Compound	Symmetry	Functional	Calculated band gap Eg [eV]
RbBa₂P₅O₁₅	#7	PBE0	7.88